Simulation summary

[PET-MAD-S 1.6 (machine-learned potential)] InAlAsBi (space group No. 25): atomic volume = 30 Å³/atom
[PBEsol] Ge2SiCAs4O2 (space group No. 1), SL with (m, n) = (1, 1): formation energy per atom = -0.2 eV per atom
[LDA] ordered GaSe0.5S0.5, 2D sheet, parallel-stacked bilayer with S in the hollow position: calculated E_g = 1.5 eV
[PBEsol] ordered TaMo0.5W0.5N2 (space group No. 187), SL with (m, n) = (1, 1): density of states N(E) averaged over approximately E_F ± 0.4 eV = 0.407 states/eV per atom
[r2SCAN] Co2NiPdSi3Ge (space group Pm), 1 + 1 superlattice: density of states N(E) averaged over approximately E_F ± 0.4 eV = 0.354 states/eV per atom
[WC] CuAuAgIn (space group No. 123), SL with (m, n) = (2, 2): density of states N(E) averaged over approximately E_F ± 0.4 eV = 0.267 states/eV per atom
[PBEsol] MoSSe, 2D sheet, two monolayers in the same orientation, selenium above sulfur (remark: doubtful): ionisation energy = 6.1 eV
[HSE03] PbI2, sheet: calculated E_g^dir = 3.478 eV
[PET-MAD-S 1.6 (machine-learned potential)] ordered Hf1.5Zr0.5CN (space group No. 6): formation energy per atom = -1.6 eV per atom
[LDA] BiSbSe3, 2D sheet, parallel-stacked bilayer with Se directly above non-interfacial Se (remark: doubtful): electron affinity χ = 5.4 eV
[LDA] SnS2, 2D sheet, two monolayers in the same orientation, sulfur above tin: electron affinity χ = 5.6 eV
[PET-MAD-S 1.6+D3(BJ) (machine-learned potential)] WSeTe, 2D sheet, 180°-twisted bilayer, Te-on-Se stacking: bilayer E_bind per unit area = 0.299 J/m²
[rev-vdW-DF2] GeSb2S4, sheet (remark: doubtful): ionisation energy = 6.2 eV
[HSE06] WSTe, 2D sheet: calculated E_g = 1.8 eV
[PBEsol] TiMo2RuCN (space group No. 25), SL with (m, n) = (2, 2): atomic volume = 12 Å³/atom
[PBE] CsLaHfZrO6 (space group No. 8), SL with (m, n) = (1, 1) (remark: doubtful): electron effective mass = 0.80 m_e